Simulation summary

With revTPSS, we obtain for orthorhombic B2 Co1 Fe1 (Amm2, no. 38) an electronic DOS in a window of about ±0.2 eV centered on the Fermi energy of 0.597 states/eV per atom, a Fermi-surface average of v$_F$ of 2.165 10⁵ m/s, a spin polarization P close to the Fermi level of -34.29 % and a largest on-site spin moment of 1.096 μB.
Calculations on trigonal Hf1 S1 Se1 (P3m1, no. 156) ((0001)-plane biaxial strain: -4.5%, cell clamped out of plane) with HSE06+D3(BJ) yield a computed bandgap energy of 0.59 eV.
Calculations on rhombohedral EuOF with DFT-r2SCAN (remark: without LO-TO splitting) yield an ω$_{max}$(Γ) of 432 cm-1.
With r2SCAN+D3(BJ), we obtain for tetragonal C4 Ca1 O4 (I4$_1$/amd, no. 141) a ΔE$_f$ of -1.28 eV/atom.
With DFT-r2SCAN, we obtain for PtAu3 (C2/m) (-1.2% biaxial strain in the (001) plane) (remark: without LO-TO splitting) an ω$_{max}$(Γ) of 167 cm-1.
Calculations on monoclinic Ba2 Bi2 O2 S1 Te2 (C2/m, no. 12) with SevenNet-0 (machine-learned potential) yield a transverse acoustic velocity v$_T$ in polycrystalline form of 1.460 km s⁻¹ and a Debye temperature from elastic wave velocities of 158.1 K.
With PET-OMAD-S (machine-learned potential), we obtain for monoclinic Br1 Ca1 Cl3 In1 Tl1 (Cm, no. 8) a ΔE$_f$ of -1.50 eV/atom.
Calculations on orthorhombic Au2 Ge1 S1 Se2 (Cmc2$_1$, no. 36) with DFT-PBEsol (remark: doubtful) yield a one-third of the trace of the high-frequency dielectric tensor of 8.051 and an orientationally averaged refractive index in the long-wavelength limit of 2.837.
Calculations on orthorhombic Ag1 Au1 Ba4 Mg2 Sn4 (Imm2, no. 44) with DFT-PBEsol (remark: doubtful: it relaxed to a cell whose proportions differ from the given one's by over 8%; without LO-TO splitting) yield an ω$_{max}$(Γ) of 255 cm-1.
With DFT-r2SCAN, we obtain for cubic W (Pm$\bar{3}$n, no. 223) ((001) biaxial strain, ε = -1.5%) an electronic DOS in a window of about ±0.2 eV centered on the Fermi energy of 0.285 states/eV per atom, an E$_{strained}$ − E$_{unstrained}$ of 17.02 meV atom⁻¹ and a half-trace of the in-plane stress tensor (compression negative) of -11.57 GPa.
With r2SCANh, we obtain for GaAl2B2N5 (R3m) (-2.25% biaxial strain in the (0001) plane) a computed bandgap energy of 3.49 eV.
Calculations on orthorhombic Si4 Sn1 (Imma, no. 74) (lattice fixed to that of GeSi$_4$) with DFT-PBEsol yield an electronic DOS in a window of about ±0.2 eV centered on the Fermi energy of 0.124 states/eV per atom.